Simulation summary

Task: estimate the detailed balance with unit sticking on optB88-vdW//rev-vdW-DF2 result for Ti(C6H6)2 adsorbed on Si-terminated C54-TiSi2(111) (remark: the same calculation in rev-vdW-DF2 missed its lab check on binding energies).
Answer: log10 of the desorption rate constant in s⁻¹ (200 °C) 6.0, log10 of the desorption rate constant in s⁻¹ (300 °C) 7.9 and log10 of the desorption rate constant in s⁻¹ (400 °C) 9.2

Task: estimate the PBEsol result for Ba-substituted perovskite SrTiO3 (3 Ba on Sr sites per 4 formula units) (lowest arrangement found, (111) film clamped to the lattice of SrRuO3, space group Pm, pseudocubic axes a ≤ b ≤ c, single domain at 0 K and fixed strain) (remark: the same calculation in r2SCAN+rVV10 missed its lab check; functionals disagree over twofold along one direction; for one orientation of the dopants; the cell is polar, so this may be a frozen ferroelectric's response; omits the quantum motion that keeps real SrTiO3 non-polar).
Answer: mean static permittivity 96.2, static permittivity normal to the film 72.0, static permittivity along a 101, static permittivity along b 93.9 and static permittivity along c 93.9

Q: What does TASK give for a stack of amorphous La2O3 on amorphous HfO2 (interface 2) (remark: one small model of the interface; the same calculation in HSE06 missed its lab check)?
A: The valence band offset (VBM of amorphous La2O3 less that of amorphous HfO2) is 0.74 eV and the conduction band offset (CBM of amorphous HfO2 less that of amorphous La2O3) is -0.28 eV.

Task: estimate the r2SCAN on r2SCAN+rVV10 geometries result for the reaction P-O + HF → P-F + H-O of one molecule with one P-O bond in phosphorus-doped oxide (PSG) with 1 P per 8 Si (Si32P4O74 cell) (at one 1.56 Å bond picked as typical, with the attacked P bonded to 4 O, and the leaving O to 1 P and 1 Si at an angle of 143° to the bond) (remark: not checked against measurements; the glass is a bond-switching model).
Answer: energy of the molecule beside the bond before it reacts (relative to the free gas and the empty glass) -0.50 eV

Task: estimate the r2SCAN+rVV10 result for the reaction H2 → H* + H* (with one H going to the surface's O) on (2×1)-O/Mo(110) with 1/2 ML of O at 3-fold sites (1.12 nm² cell).
Answer: Bader charge of the reacting Mo atom at the transition state 0.33 e and Bader charge of the reacting O atom at the transition state -1.10 e

Task: estimate the optB88-vdW//rev-vdW-DF2 result for decomposition of surface-bound CH3Cl to CH3* and Cl* on Ru/Si-terminated CsCl-type RuSi (110) (remark: the same calculation in rev-vdW-DF2 missed its lab check).
Answer: activation barrier from the adsorbed reactant 1.16 eV and energy of the transition state relative to the gas-phase reactant 0.67 eV

Task: estimate the HSE06 result for an O-site vacancy complexed with substitutional C on the O site in polar orthorhombic HfO2 in Pca2_1 (in its lowest form at each charge) (remark: not checked against measurements).
Answer: change in formation energy at a hydrostatic volume change of -1.5% (charge -2, Fermi level at the valence band top) 125 meV, change in formation energy at a hydrostatic volume change of +1.5% (charge -2, Fermi level at the valence band top) -119 meV, change in formation energy at -2% biaxial strain in the (001) plane (charge -2, Fermi level at the valence band top) 205 meV, change in formation energy at +2% biaxial strain in the (001) plane (charge -2, Fermi level at the valence band top) -271 meV, change in formation energy at -1% strain under uniaxial stress along [100] (charge -2, Fermi level at the valence band top) -6 meV and change in formation energy at +1% strain under uniaxial stress along [100] (charge -2, Fermi level at the valence band top) 0 meV

Task: estimate the rev-vdW-DF2 result for the band of the symmetric As-H stretch of AsH2 bonded to Si (mixed with the Si-H stretch of SiH bonded to three Si; one mode per cell) at the reacting site after the step AsH3(g) → AsH2* + H* (at two bonded surface atoms (bare Si and bare Si)) on otherwise H-terminated Si(110) (1.3 nm² cell) (remark: the product may have lower forms).
Answer: mean length of the stretching bonds 1.535 Å

Task: estimate the LC-ωPBE-D3(BJ)/SMD//B3LYP-D4 result for the aqueous-phase reaction of HF with Si(OH)3-SiH3 (Si cluster model) that breaks the Si-Si bond (3 further explicit waters, etchant at 1 mol/L, associative path) (remark: this method missed its lab check).
Answer: Gibbs energy of the reactant complex relative to the separated reactants (25 °C) 17.4 kJ/mol, Gibbs energy of the first transition state relative to the separated reactants (Si-F forms and 2 H transfers, 25 °C) 52.4 kJ/mol, Gibbs energy of the intermediate relative to the separated reactants (adduct, 25 °C) 40.9 kJ/mol, Gibbs energy of the second transition state relative to the separated reactants (Si-Si breaks and 3 H transfers, 25 °C) 91.0 kJ/mol and Gibbs energy of the product complex relative to the separated reactants (25 °C) -107.1 kJ/mol

Q: What does r2SCAN-D4/SMD//B3LYP-D4 with 12 explicit outer waters give for [Fe(H2O)6]²⁺ + C3H4N2 ⇌ [Fe(C3H4N2)(H2O)5]²⁺ + H2O in water (ligand, in any protonation state: imidazole) (remark: the same calculation in ωB97M-V/SMD missed its lab check; the method's mean absolute error on like measurements is 1.9 log units)?
A: The log10 of the binding constant at 25 °C is 4.5.

Q: What does r2SCAN-D4/SMD//B3LYP-D4 give for F⁻-induced Si–C bond rupture in Si(OH)F2-CH2SiH3 (a molecular model of SiC or SiCO) in aqueous media (3 further explicit waters, etchant at 1 mol/L, associative path) (remark: this method missed its lab check)?
A: The Gibbs energy barrier at 25 °C (largest rise from the reactants or any minimum reached first) is 121.2 kJ/mol and the log10 of the Eyring rate per bond in s⁻¹ (25 °C, 1 mol/L of etchant) is -8.4.

Q: What does B2GP-PLYP-D3(BJ)//ωB97X-D3(BJ) give for the electron-attachment-induced cleavage of vapor-phase MoCl2Br2 into neutral MoClBr2 and the atomic chlorine anion (remark: not checked against measurements)?
A: The thermochemical threshold energy at 0 K is 0.05 eV.

Task: estimate the HSE06 on r2SCAN geometries result for β-phase Ga2O3 (C2/m) at a doping level of 1.6×10²¹ cm⁻³ (Hf substituting for 4.17% of the Ga atoms) (periodic array of neutral dopants, site beside 6 O, at the undoped r2SCAN lattice, site symmetry m, no spin-orbit coupling) (remark: this method missed its lab check).
Answer: calculated change in the band gap (undoped host with as many electrons in jellium) -0.168 eV, rise of the absorption edge (undoped host with as many electrons in jellium) 1.290 eV, optical effective mass (undoped host with as many electrons in jellium) 0.450 m_e and unscreened plasma energy (undoped host with as many electrons in jellium) 2.20 eV

Task: estimate the transition-state theory on ωB97M(2)//PBE0-D3(BJ) result for the gas-phase reaction Ge(nPr)4 → GeH(nPr)3 + propene (remark: not checked against measurements).
Answer: log10 of the high-pressure rate constant in s⁻¹ (200 °C) -26.9, log10 of the high-pressure rate constant in s⁻¹ (300 °C) -19.7 and log10 of the high-pressure rate constant in s⁻¹ (400 °C) -14.6

Q: What does r2SCAN give for a Zn atom (bonded to 3 O and 1 H; to 4 O without the defect; 1.65 Å from the defect) at an O vacancy holding one H (charge -1; as H on metal; the missing O was bonded to 2 In and 2 Zn; nearest metals Zn at 2.0 Å, Zn at 2.1 Å, In at 2.1 Å, In at 2.3 Å and In at 3.7 Å) in a-InGaZnO (In:Ga:Zn = 5:1:6) (remark: such values missed their lab check; a learned potential made the glass; metals trap two of the electrons, and in HSE06 such forms are almost never as stable as charge +1; includes a lasting rearrangement of the glass)?
A: The quadrupole coupling C_Q of ⁶⁷Zn is 25.0 MHz and the field-gradient asymmetry η is 0.85.

Task: estimate the transition-state theory on r2SCAN+rVV10 result for the reaction OctSH → SH* + C8H17* (OctSH = 1-octanethiol) on bare Cu(111) (1.48 nm² cell, gas at 10 Pa) (remark: this method missed its lab check on sticking probabilities; the product can fall back, so it assumes a further step that takes 1 s; with estimated vibrations).
Answer: log10 of the net rate per site in s⁻¹, ignoring competing reactions (150 °C) 1.0, log10 of the net rate per site in s⁻¹, ignoring competing reactions (250 °C) 0.6, log10 of the net rate per site in s⁻¹, ignoring competing reactions (350 °C) -1.3 and log10 of the net rate per site in s⁻¹, ignoring competing reactions (450 °C) -3.3